Computed values

crystal; space group; method; result
tetragonal Cr2MoO6; P4_2/mnm; DFT-HSE06; calculated min. direct gap 2.32 eV
orthorhombic CsRb2PuCl5; Immm; DFT-HSE06; calculated min. direct gap 0.73 eV
BaEuMgBi2; Cmc21; DFT-HSE06; calculated min. direct gap 0.53 eV
Rb2OsF6; I4/mmm; DFT-HSE06; calculated min. direct gap 2.34 eV
monoclinic C8H16Br4S2Te; P2_1/c; DFT-HSE06; "calculated min. direct gap 2.64 eV; calculated electronic band gap E_g with SOC included 2.45 eV; calculated minimum direct band gap with spin-orbit coupling 2.48 eV"
monoclinic K2LiMnO4; C2/m; DFT-HSE06; calculated min. direct gap 3.66 eV
hexagonal ScHBrCl; P-6m2; DFT-HSE06; "calculated min. direct gap 3.67 eV; calculated electronic band gap E_g with SOC included 3.63 eV"
monoclinic Na3CrO4; P2_1; DFT-HSE06; calculated min. direct gap 2.51 eV
RbK2TlCl4; P2/m; DFT-HSE06; "calculated min. direct gap 5.16 eV; calculated electronic band gap E_g with SOC included 4.87 eV; calculated minimum direct band gap with spin-orbit coupling 4.91 eV"
orthorhombic FrRb2F3; Immm; DFT-HSE06; "calculated min. direct gap 6.69 eV; calculated electronic band gap E_g with SOC included 6.45 eV; calculated minimum direct band gap with spin-orbit coupling 6.48 eV"
orthorhombic Cu2ZnO4; Pbcm; DFT-HSE06; "calculated min. direct gap 1.90 eV; calculated electronic band gap E_g with SOC included 1.71 eV"
monoclinic TlHPO3; P2_1/c; DFT-HSE06; "calculated min. direct gap 4.51 eV; calculated electronic band gap E_g with SOC included 4.28 eV; calculated minimum direct band gap with spin-orbit coupling 4.30 eV"
triclinic FeP2TeO8; P-1; DFT-HSE06; "calculated min. direct gap 3.10 eV; calculated electronic band gap E_g with SOC included 3.03 eV"
orthorhombic CoFeS2; Aem2; DFT-HSE06; calculated min. direct gap 1.90 eV
Tl2MnTe2; Ibam; DFT-HSE06; "calculated min. direct gap 1.74 eV; calculated electronic band gap E_g with SOC included 1.47 eV"
hexagonal KPuO2; P6_3/mmc; DFT-HSE06; calculated min. direct gap 1.54 eV
CaV(PO4)2; C2/m; DFT-HSE06; calculated min. direct gap 3.21 eV
monoclinic CaUBr6; C2/c; DFT-HSE06; calculated min. direct gap 3.07 eV
tetragonal manganese tetrafluoride; P4_2/mnm; DFT-HSE06; calculated min. direct gap 3.81 eV
orthorhombic TlBa2Cu2CmO7; Pmm2; DFT-HSE06; calculated min. direct gap 2.17 eV
orthorhombic CsRbPdI4; Pmmm; DFT-HSE06; "calculated min. direct gap 2.14 eV; calculated electronic band gap E_g with SOC included 1.75 eV; calculated minimum direct band gap with spin-orbit coupling 2.00 eV"
monoclinic CaAgGe2O6; C2/c; DFT-HSE06; calculated min. direct gap 2.05 eV
LiCaP; Pnma; DFT-r2SCAN; calculated min. direct gap 1.66 eV
CsCrSnCl6; P312; r2SCAN+U+rVV10; "calculated min. direct gap 1.86 eV; calculated electronic band gap E_g with SOC included 1.84 eV"